Computed values

MoOS (F-43m, cubic) (+5.4% shear deformation between [001] and [110]) was studied in PBEsol, where its maximum atom-resolved spin moment equals 1.715 μB, its energy relative to the unstrained structure equals 1.204 meV per atom and its shear component of the stress tensor equals 0.509 GPa.

Within PBEsol, MnZnO2 (P3m1, trigonal) (AFM stacking of FM (10-10) layers) is found to have a maximum atom-resolved spin moment of 4.133 μB and an E − E_FM (FM-initialized reference) of -255.9 meV per Mn atom.

Within PBEsol+U, a 2D form of CdNiCl4 is found to have a maximum atom-resolved spin moment of 1.729 μB.

Within r2SCAN, AgCuCrF6 (P4_2nm, tetragonal) is found to have a maximum atom-resolved spin moment of 2.880 μB.

Within r2SCAN, Rb2K2Mn3O6 (C2/m, monoclinic) is found to have a maximum atom-resolved spin moment of 3.520 μB.

MnMoO3F2 (Cmcm, orthorhombic) was studied in PBE+U, where its maximum atom-resolved spin moment equals 4.660 μB.

Nb2RhCoAl4 (R-3m, rhombohedral) (at p = 12 GPa) was studied in WC, where its maximum atom-resolved spin moment equals 1.208 μB.

Gd2Rh12As7 (P-3, trigonal) was studied in PBE+U, where its maximum atom-resolved spin moment equals 6.890 μB.